ordered W0.25Mo0.75N [P-6m2]
functional: r²SCAN
unit-cell parameter a: 2.851 Å
c-axis lattice parameter: 11.46 Å

ordered In0.5Ga0.5N [P3m1]
functional: PBEsol
unit-cell parameter a: 3.354 Å
c-axis lattice parameter: 11.00 Å

GaAl2B3N3P3 [P31m]
functional: PBE
unit-cell parameter a: 5.515 Å
c-axis lattice parameter: 5.357 Å
ρ: 3.425 g/cm³
mean nearest-neighbour distance: 1.780 Å
minimum interatomic distance: 1.597 Å

Pb2STe [R-3m]
functional: r²SCAN
unit-cell parameter a: 4.423 Å
c-axis lattice parameter: 21.62 Å
ρ: 7.808 g/cm³
mean nearest-neighbour distance: 3.076 Å
minimum interatomic distance: 3.023 Å